{"formula": "monoclinic HfO2", "sg": "P21/c", "case": "Ba on Hf's site next to F on O's site, on the O site with 3 Hf neighbours at a mean 2.08 Å, net spin 1 μB at charge -2 and 0 μB at charge -3", "xc": "r2SCAN", "remark": "it has rearranged away from the named sites; one charge is never the lowest (negative U); one charge would lose its carrier to a band; the host also self-traps holes; such values missed their lab check", "0 K emission peak width (FWHM) for capture of a VBM hole by the -3 charge state [eV]": 0.47}